Computed values

With r2SCAN+rVV10, we obtain for CF$_{2}$ on NH$_{2}$/H-terminated AlN(10-10), one NH$_{2}$ per top Al and one H per top N (coverage 1.08 per nm², intact) (remark: at best metastable, as a reacted form is lower in r2SCAN+rVV10) a length of the shortest adsorbate-to-surface C-N bond of 1.52 Å, a minimum H-bond length, surface N-H···F (H···acceptor distance) of 2.15 Å and a largest change in C-F bond length on adsorption of 0.129 Å.